Calculated properties

Formula & Space group & System & Theory & Average DOS within approximately ±0.4 eV of the Fermi level [states/eV per atom] \\
\hline
trigonal ordered Hf0.5Ti0.5SeTe & #156 & Sb_Te defect (site 1 of 4), 1 in 12 & r2SCAN+D3(BJ)-ATM & 0.355 \\